Simulation summary

We ran r2SCAN on a Sb-on-Si substitution (SbSi) in Ru1 Si1 (space group Pm3̄m) (chemical potentials bounded by the elemental phases or spontaneous vacancy formation, competing compounds not considered) (remark: not checked against measurements) and found that its defect formation energy of dissolved Sb, Ru-rich chemical potentials, bulk Sb reference is 2.78 eV and its defect formation energy of dissolved Sb, Si-rich chemical potentials, bulk Sb reference is 3.05 eV.
When Nb at a substitutional site (NbW) in W (space group Pm3̄n) (energetically preferred site among the inequivalent ones) is calculated with r2SCAN (remark: not checked against measurements), the heat of solution of Nb from bulk niobium is -0.14 eV.
When a Be-on-N substitution (BeN) in Al1 N1 Ti2 (space group P6₃/mmc) is calculated with RPBE on r²SCAN geometries (remark: not checked against measurements), the defect formation energy of dissolved Be, chemical potentials set by bulk Be and N₂ is 4.83 eV.
When Cl bound to the Hf vacancy in B2 Hf1 (space group P6/mmm) (4 B and 2 Hf around the Cl atom, energy to form the vacancy counted, Cl₂ gas as the Cl source, removed Hf placed in a pure Hf reservoir) is calculated with RPBE on rescaled r²SCAN geometries (remark: not checked against measurements), the solution energy without ZPE correction is 9.20 eV and the ΔE_sol (with r2SCAN ZPE correction) is 9.24 eV.
We ran optB86b-vdW on r²SCAN geometries on a Zr-on-W substitution (ZrW) in N1 W1 (space group Pm3̄m) (remark: not checked against measurements) and found that its Zr impurity formation energy, referenced to bulk Zr and bulk W is -0.81 eV.
We ran RPBE on r²SCAN geometries on Zn at an interstitial site (Znᵢ) in C1 Zr1 (space group Fm3̄m) (remark: not checked against measurements) and found that its heat of solution of Zn from bulk zinc is 5.74 eV.
We ran PBEsol on rescaled r²SCAN geometries on O at an interstitial site (Oᵢ) in C1 Ta2 (space group P3̄m1) (preferred site, O chemical potential from O₂(g)) (remark: not checked against measurements) and found that its solution energy without ZPE correction is -2.43 eV and its ΔE_sol (with r2SCAN ZPE correction) is -2.40 eV.
We ran r²SCAN+rVV10 on rescaled r²SCAN geometries on O trapped at a vacancy of W in W2C (space group P-31m) (O next to 3 W and 1 C, including the vacancy's formation, O taken from H2O with release of H2, removed W referred to the pure element) (remark: not checked against measurements) and found that its solution energy without ZPE correction is 2.06 eV and its ΔE_sol (with r2SCAN ZPE correction) is 1.85 eV.
We ran RPBE on r²SCAN geometries on a Ru-on-Ni substitution (RuNi) in Al3 Ni2 (space group P3̄m1) (chemical potentials bounded by the elemental phases or spontaneous vacancy formation, competing compounds not considered) (remark: not checked against measurements) and found that its defect formation energy of dissolved Ru, Ni-rich chemical potentials, bulk Ru reference is 0.45 eV and its defect formation energy of dissolved Ru, Al-rich chemical potentials, bulk Ru reference is -1.03 eV.
We ran r2SCAN on B bound to the N vacancy in N1 Zr1 (space group Fm3̄m) (B coordinated by 6 Zr, vacancy formation energy included, B from B₂H₆ releasing H₂, removed N referenced to elemental N) (remark: not checked against measurements) and found that its solution energy without ZPE correction is 2.35 eV and its dissolution energy including zero-point vibrational energy is 2.03 eV.
We ran RPBE on r²SCAN geometries on Ag on N's site in V2N (space group P-31m) (the lowest of the inequivalent sites, rich limits set by the pure elements or spontaneous vacancies, ignoring other compounds) (remark: not checked against measurements) and found that its defect formation energy of dissolved Ag, V-rich chemical potentials, bulk Ag reference is 5.58 eV and its defect formation energy of dissolved Ag, N-rich chemical potentials, bulk Ag reference is 8.12 eV.
When a K-on-Pt substitution (KPt) in Al2 Pt1 (space group Fm3̄m) (chemical potentials bounded by the elemental phases or spontaneous vacancy formation, competing compounds not considered) is calculated with r2SCAN (remark: not checked against measurements), the defect formation energy of dissolved K, Pt-rich chemical potentials, bulk K reference is 5.53 eV and the defect formation energy of dissolved K, Al-rich chemical potentials, bulk K reference is 2.63 eV.
We ran PBE0-D3(BJ) on r²SCAN+rVV10 geometries on one triplet O2 molecule in amorphous SnO2 (at one cell's lowest site, centred 1.83 Å from the nearest atom of the undisturbed glass, closest contact O to O 2.38 Å) (remark: not checked against measurements; a learned potential made the glass; the search can miss sites where the gas takes an electron or reacts) and found that its E(host + dissolved gas) − E(host) − E(free gas) is 1.93 eV.
When a Re-on-Al substitution (ReAl) in Al1 Mo3 (space group Pm3̄n) is calculated with PBEsol on r²SCAN geometries (remark: not checked against measurements), the Re impurity formation energy, referenced to bulk Re and bulk Al is 1.58 eV.
When a vanadium-on-Al substitution in Al1 Os1 (space group Pm3̄m) is calculated with PBEsol on r²SCAN geometries (remark: not checked against measurements), the V impurity formation energy, referenced to bulk V and bulk Al is -0.35 eV.
We ran r2SCAN on a Rh-on-Si substitution (RhSi) in Si2 W1 (space group I4/mmm) (chemical potentials bounded by the elemental phases or spontaneous vacancy formation, competing compounds not considered) (remark: not checked against measurements; may not be converged with the cell's size) and found that its defect formation energy of dissolved Rh, W-rich chemical potentials, bulk Rh reference is 1.79 eV and its defect formation energy of dissolved Rh, Si-rich chemical potentials, bulk Rh reference is 2.25 eV.
We ran r2SCAN on Ta at an interstitial site (Taᵢ) in C1 Nb1 (space group Fm3̄m) (remark: not checked against measurements; it pushes an atom of Nb off its site) and found that its heat of solution of Ta from bulk tantalum is 10.03 eV.
We ran optB86b-vdW on r²SCAN geometries on a K-on-Al substitution (KAl) in Al3 Ti1 (space group I4/mmm) (lowest-energy inequivalent site, rich limits bounded by the elemental phases or spontaneous vacancy formation, competing compounds not considered) (remark: not checked against measurements) and found that its defect formation energy of dissolved K, Ti-rich chemical potentials, bulk K reference is 3.95 eV and its defect formation energy of dissolved K, Al-rich chemical potentials, bulk K reference is 4.49 eV.
We ran optB86b-vdW on r²SCAN geometries on Sb on C's site in Ti3SiC2 (space group P63/mmc) (remark: not checked against measurements) and found that its Sb impurity formation energy, referenced to bulk Sb and diamond is 6.62 eV.
When tantalum interstitial in amorphous Si₃N₄ (q = +4, E_F = E_g/2 above the VBM, average of the lowest-energy sites of all cells) is calculated with DD-PBE0 on r²SCAN geometries (remark: not checked against measurements; a learned potential made the glass; the guest binds to a flaw of the glass in some cells), the solution energy relative to a free Ta atom is -3.20 eV.
When an extra Ti atom in amorphous W64B20N16 (relaxed from the largest voids, mean over sites) is calculated with r2SCAN (remark: not checked against measurements; a learned potential made the glass; the glass settled further at some sites), the insertion energy relative to bulk Ti is -0.98 eV.
When Si on Mo's site in MoP (space group P-6m2) (rich limits set by the pure elements or spontaneous vacancies, ignoring other compounds) is calculated with RPBE on r²SCAN geometries (remark: not checked against measurements), the defect formation energy of dissolved Si, Mo-rich chemical potentials, bulk Si reference is 3.70 eV and the defect formation energy of dissolved Si, P-rich chemical potentials, bulk Si reference is 2.45 eV.
We ran PBEsol on r²SCAN geometries on a Cd-on-Ti substitution (CdTi) in Al1 C1 Ti2 (space group P6₃/mmc) (remark: not checked against measurements) and found that its Cd impurity formation energy, referenced to bulk Cd and bulk Ti is 3.62 eV.
We ran PBEsol on r²SCAN geometries on a Fe-on-Nb substitution (FeNb) in Al3 Nb1 (space group I4/mmm) (remark: not checked against measurements) and found that its Fe impurity formation energy, referenced to bulk Fe and bulk Nb is 1.46 eV.